Q: What does EAM (force field) give for the (001) face of monoclinic Pt5Ag6 intermetallic (#12) (13.3 Å film)?
A: The surface energy is 1.43 J m-2.

Q: What does PET-OMat-S+D3(BJ) (machine-learned potential) give for the (010) face of monoclinic Sc4CoSb (scandium cobalt antimonide) (#15) (12.2 Å film)?
A: The surface energy is 1.02 J m-2.

Q: What does PET-OMat-S (machine-learned potential) give for the (110) face of tetragonal TiMoC (titanium molybdenum carbide) (#109) (4.5 Å film)?
A: The surface energy is 2.63 J m-2.

Task: estimate the GGA-PBEsol result for orthorhombic ordered Sn0.5Si0.5O2(010) surface (#65) (6.4 Å film).
Answer: surface energy 1.07 J m-2

Q: What does PET-OMat-S (machine-learned potential) give for the (100) face of tetragonal PtPd3Ni4 intermetallic (#139) (7.5 Å film)?
A: The surface energy is 1.84 J m-2.

Task: estimate the MACE-MPA-0+D3(BJ) (machine-learned potential) result for the (11-20) face of trigonal RbTlS (rubidium thallium sulfide) (#156) (4.3 Å film).
Answer: surface energy 0.32 J m-2

Task: estimate the HSE06 result for the (110) surface of ZrMoO4 (I41/amd) (3.5 Å film).
Answer: surface energy 1.05 J m-2

Task: estimate the HISS result for the (11-20) face of hexagonal TiMoAlC (titanium molybdenum aluminum carbide) (#186) (7.5 Å film) (remark: doubtful: it includes the strain energy of another functional's geometry).
Answer: surface energy 2.82 J m-2